formula & space group & functional & result \\
\hline
ZrAgIn2 & P4/mmm & PBEsol & volume 20.2 Å³/atom \\
tetragonal CaPdAu$_{6}$ & I4/mmm & PBEsol & density of states within about 0.2 eV of the Fermi level 0.258 states/eV per atom; shear modulus (Hill average) 35.91 GPa; Young's modulus (Hill average) 99.28 GPa; elastic constant C11 167.0 GPa; elastic constant C12 129.7 GPa; elastic constant C13 122.9 GPa \\
Ag4I3Cl & Pm-3m & r2SCAN & mean electronic relative permittivity 5.941; long-wavelength refractive index (mean over directions) 2.437; birefringence (extraordinary less ordinary index) 0.000 \\
tetragonal ZnCdSn$_{2}$Sb$_{4}$ & I-4 & PET-OMat-S (machine-learned potential) & shear modulus (Hill average) 15.87 GPa; Young's modulus (Hill average) 41.57 GPa; elastic constant C11 47.78 GPa; elastic constant C12 30.08 GPa; elastic constant C13 30.61 GPa; elastic constant C33 50.20 GPa \\
cubic Cs$_{2}$PbZnF$_{6}$ & Fm-3m & TASK & electron effective mass 0.93 m_e \\
BaSrZr2O6 & P-6m2 & r²SCAN+rVV10 & volume 15.0 Å³/atom \\
monoclinic Be$_{2}$HgZnTe$_{4}$ & Cm & PBEsol & lowest optical phonon at the zone centre (negative if imaginary) 25.81 cm⁻¹ \\
orthorhombic MgZnPtO$_{4}$ & Imma & SevenNet-l3i5 (machine-learned potential) & bulk modulus 141 GPa \\